| crystal | space group | theory | average volume per atom [Å³ per atom] |
|---|---|---|---|
| Ag3GeI2F6 | C2/m | DFT (r2SCAN) | 18.8 |
| tetragonal F$_{8}$HgLi$_{2}$Zr | I$\bar{4}$ | DFT (r2SCAN) | 11.7 |
| triclinic C$_{12}$H$_{20}$N$_{10}$O$_{6}$Zn | P$\bar{1}$ | r2SCAN+rVV10 | 9.3 |
| monoclinic CaF$_{5}$Ir | C2/c | DFT (r2SCAN) | 15.1 |
| AgAl3(BO3)4 | R32 | DFT (r2SCAN) | 8.9 |
| orthorhombic Sb$_{3}$Sc$_{4}$Se | Pmm2 | DFT (r2SCAN) | 24.8 |
| rhombohedral AgIrLa$_{2}$O$_{6}$ | R$\bar{3}$ | DFT (r2SCAN) | 13.8 |
| CuAu4Si | P4/mmm | DFT (r2SCAN) | 17.7 |